DFT results

PBE+D3(BJ) predicts that W2S3Se [P3m1] (at 4.5 GPa) has a wavenumber of the lowest-lying optical phonon at the Brillouin zone centre (negative if imaginary) of 40.30 cm⁻¹, a one-third of the trace of the high-frequency dielectric tensor of 13.06 and a long-wavelength index of refraction (isotropic average) of 3.614. DFT-PBE predicts that Ba1 Hf1 O6 Sn1 Sr1 [Pmmm, No. 47] (uniaxial strain ε = -1.6% along [010]) (remark: doubtful) has a directionally averaged hole effective mass (harmonic mean) of 1.197 m₀. DFT-PBEsol predicts that rock-salt HfN (-1.2% (001) biaxial strain) has a ρ of 14.40 g/cm^3, a mean NN distance of 2.218 Å, a shortest bond length from N to its first coordination sphere of 2.218 Å, a distance from N to its farthest first-shell neighbor of 2.255 Å and an ε⊥ (normal to the (001) plane) of 0.434 %. In the lab, unstrained HfN (Fm-3m) shows a density of 13840 kg/m³. DFT-PBE gives Ba1 Mn1 Pb1 Sb1 [Imm2, No. 44] (lattice parameters set to BaMnPbBi values) a magnetization M of 0.01 μB per atom.